First-principles data

optB88-vdW predicts that BaPd5 [P6/mmm] (+6.75% shear strain between [11-20] and [1-100]) has a density of states within about 0.2 eV of the Fermi level of 0.858 states/eV per atom.

WC predicts that In4P2NSb [R3m] (+0.5% biaxial strain in the (0001) plane) has a density of states within about 0.2 eV of the Fermi level of 0.126 states/eV per atom, an energy relative to the unstrained cell of 0.454 meV/atom and a mean in-plane stress, positive in tension of 0.561 GPa.

LDA predicts that MoCoNiCu [I-4m2] (+1.5% shear strain between [110] and [001]) has a density of states within about 0.2 eV of the Fermi level of 0.804 states/eV per atom and a mean Fermi velocity of 2.768 10⁵ m/s.

r2SCAN predicts that Pb4Ge5C [R3m] (on the lattice of Sn4Ge5C) has a density of states within about 0.2 eV of the Fermi level of 0.248 states/eV per atom.